DFT results

We ran r2SCAN+rVV10 on WSe2 [P6_3/mmc] (2H polytype, in shear on (0001) along [2-1-10], other stresses relaxed) and found that its d(W–Se) of the most stretched bond at shear strain γ = 0% is 2.531 angstrom, its d(W–Se) of the most stretched bond at shear strain γ = 1.4% is 2.532 angstrom, its d(W–Se) of the most stretched bond at shear strain γ = 3.5% is 2.533 angstrom, its d(W–Se) of the most stretched bond at shear strain γ = 5.2% is 2.533 angstrom, its d(W–Se) of the most stretched bond at shear strain γ = 6.1% is 2.533 angstrom and its d(W–Se) of the most stretched bond at shear strain γ = 7% is 2.533 angstrom.